First-principles data

In2KO3 (I4/mmm) by r2SCAN => ε_static (polaron model input) 9.7
LiO2Pr (P2_1/c) by r2SCAN => ε_static (polaron model input) 16.9